formula, system, theory, remark, minimum bond distance r_min(Al–O) [angstrom], longest Al–O bond length [angstrom], interatomic distance of the Al-Cl bond (substrate to adsorbate) [angstrom]
clean amorphous Al2O3 surface, "surface Al atom (bonded to 3 O, and to Cl of the adsorbate; 0.1 Å below the adsorbate-free surface's top heavy atom) beside reacted SiH2Cl2 (split into ClH2Si (on O) and Cl (on Al)), surface coverage 0.90 nm⁻²", r²SCAN+rVV10, "one small patch, and a learned potential made the glass; other products may be lower", 1.71, 1.83, 2.12